Simulation summary

According to DFT-r2SCAN, an O atom (bonded to 1 In and 2 Zn; 2.67 Å from the defect) at an O vacancy (charge +2; the missing O was bonded to 1 In, 1 Ga and 1 Zn; nearest metals Ga at 2.1 Å, Zn at 2.1 Å, In at 2.5 Å, Ga at 3.0 Å and Zn at 3.4 Å) in amorphous form of InGaZnO4 (remark: such values missed their lab check; a learned potential made the glass) has a quadrupole coupling C_Q of ¹⁷O of 5.08 MHz and a field-gradient asymmetry η of 0.64.